Calculations on GaCsCl<sub>3</sub> (P-1, triclinic) with r2SCAN+rVV10 yield a volume of 31 Å³/atom.
With r2SCAN meta-GGA, we obtain for Ga<sub>2</sub>Pt<sub>5</sub>Ba (Immm, orthorhombic) a volume of 18 Å³/atom.
Calculations on La2YTe4 (I-42d) with r2SCAN+rVV10 yield a volume of 31 Å³/atom.
Calculations on CuPt<sub>4</sub>Y<sub>2</sub>Sb<sub>3</sub> (P-4m2, tetragonal) with r2SCAN meta-GGA yield a volume of 21 Å³/atom.
Calculations on PuBiSrO<sub>6</sub> (P-31c, trigonal) with r2SCAN+U yield a volume of 17 Å³/atom.
With r2SCAN meta-GGA, we obtain for Al<sub>2</sub>Mn<sub>3</sub>B<sub>2</sub> (Cmmm, orthorhombic) a volume of 11 Å³/atom.
With r2SCAN+U, we obtain for CuRb<sub>6</sub>Si<sub>2</sub>O<sub>8</sub> (P-1, triclinic) a volume of 19 Å³/atom.
Calculations on AlPdEr (Pnma, orthorhombic) with r2SCAN meta-GGA yield a volume of 19 Å³/atom.
With r2SCAN meta-GGA, we obtain for GaRu<sub>2</sub>Sc<sub>3</sub> (P4/mmm, tetragonal) a volume of 17 Å³/atom.
With r2SCAN meta-GGA, we obtain for Ti<sub>3</sub>ZnSr<sub>4</sub>O<sub>12</sub> (Im-3m, cubic) a volume of 12 Å³/atom.
Calculations on Cu<sub>3</sub>I<sub>2</sub>Cl (Imm2, orthorhombic) with r2SCAN+rVV10 yield a volume of 24 Å³/atom.
With r2SCAN meta-GGA, we obtain for Au<sub>4</sub>Ag<sub>2</sub>Ca (I4/mmm, tetragonal) a volume of 20 Å³/atom.